CuTlRbCl5 (C2/c) / r2SCAN+rVV10 shifted to the HSE06 gap / refractive index at 589 nm (along b) 1.40 / refractive index at 589 nm (at 38° from a) 1.70 / refractive index at 589 nm (at 16° from c) 2.07
Mg3Y4 (I4/mmm) / r2SCAN / volume 29.0 Å³ per atom
In2O7Te2 (C2/c) / r2SCAN / energy above hull 96 meV/atom / cohesive energy 4.02 eV/atom / density 5.70 g/cm³ / formation energy with spin-orbit coupling -1.349 eV/atom
NdPrCs2S4 (P2/m) / r2SCAN+rVV10 / energy of formation -2.13 eV per atom